DFT results

With PBEsol, we obtain for Mg3BN3 (P4/mmm) (-0.75% biaxial strain in the (100) plane) an energy relative to the unstrained cell of 1.289 meV/atom and a mean in-plane stress, positive in tension of -2.435 GPa.